Simulation summary

compound  case  method  remark  result
non-crystalline Si₃N₄ with areal densities of 4.3 fluorine atoms/nm² and 4.3 NH groups/nm²  etch step (*N)SiF3 + COF2(g) → *N(COF) + SiF4(g) (COF2 breaking the last Si-N back bond; once the site has reacted with 2 HF), at the Si that starts bonded to F at 1.57, F at 1.58, F at 1.58 and N at 1.67 Å, whose 1.67 Å bond breaks, 1.16 nm² cell  r²SCAN+rVV10  one patch of a glass that a learned potential made; one site of one small amorphous model; the surface is metastable, as it has a lower form  Si-F distance at the transition state (a bond that the reaction forms) 1.98 Å; N-C distance at the transition state (a bond that the reaction forms) 1.84 Å; F-C distance at the transition state (a bond that the reaction breaks) 1.49 Å; Si-N distance at the transition state (a bond that the reaction breaks) 1.81 Å; lower bound on the transition state's imaginary frequency 284 cm-1
amorphous SiO₂ with a surface OH density of 4.1 nm⁻²  etch step (*O)2SiCl2 + HF(g) → (*O)SiCl2F + *OH (HF breaking the Si-O back bond; once the site has reacted with 1 HCl), at the Si that starts bonded to O at 1.60, O at 1.61, Cl at 2.02 and Cl at 2.04 Å, whose 1.61 Å bond breaks, 1.45 nm² cell  r²SCAN+rVV10  one patch of a glass that a learned potential made; one site of one small amorphous model; the surface is metastable, as it has a lower form  Si-F distance at the transition state (a bond that the reaction forms) 1.94 Å; O-H distance at the transition state (a bond that the reaction forms) 1.24 Å; F-H distance at the transition state (a bond that the reaction breaks) 1.13 Å; Si-O distance at the transition state (a bond that the reaction breaks) 1.75 Å; lower bound on the transition state's imaginary frequency 667 cm-1
Si(100)-(2×1), with one H on each dimer atom  etch step (*Si)2(*SiH)SiF + HF(g) → (*Si)2SiF2 + *SiH2 (HF breaking the Si-Si dimer bond; biaxially strained by -2%), 1.14 nm² cell  r²SCAN+rVV10  -  Si-F distance at the transition state (a bond that the reaction forms) 2.02 Å; Si-H distance at the transition state (a bond that the reaction forms) 2.01 Å; F-H distance at the transition state (a bond that the reaction breaks) 1.02 Å; Si-Si distance at the transition state (a bond that the reaction breaks) 2.90 Å; lower bound on the transition state's imaginary frequency 362 cm-1
2×1-reconstructed Si₀.₅Ge₀.₅(100) surface, one F per dimer atom  etch step (*Ge)(*Si)SiF2 + HF(g) → (*Si)SiF3 + *GeH (HF breaking the Si-Ge back bond; once the site has reacted with 1 F2), at a site where one Si atom starts bonded to F at 1.59, F at 1.59, Si at 2.34, Ge at 2.38 Å, 1.22 nm² cell  r²SCAN+rVV10  one random arrangement of the alloy  Si-F distance at the transition state (a bond that the reaction forms) 1.79 Å; Ge-H distance at the transition state (a bond that the reaction forms) 1.89 Å; F-H distance at the transition state (a bond that the reaction breaks) 1.10 Å; Si-Ge distance at the transition state (a bond that the reaction breaks) 2.90 Å; lower bound on the transition state's imaginary frequency 587 cm-1